DFT results

With SG4, we obtain for LaBi₂ (Pnma, no. 62) (remark: doubtful: it includes the strain energy of another functional's geometry) a structural energy difference relative to the Cmcm form of 14.38 meV/atom.
With MS-PBEl, we obtain for BaPdSn2 (Pnma) (remark: doubtful: it includes the strain energy of another functional's geometry) a structural energy difference relative to the Cmcm form of 121.0 meV/atom.
Calculations on CaZn (Pm3̄m, no. 221) with PBEsol (remark: doubtful) yield a structural energy difference relative to the Cmcm form of 18.22 meV/atom.
With HSE06, we obtain for NTe (P6̄m2, no. 187) (remark: doubtful: it includes the strain energy of another functional's geometry) a structural energy difference relative to the Cmcm form of 755.8 meV/atom.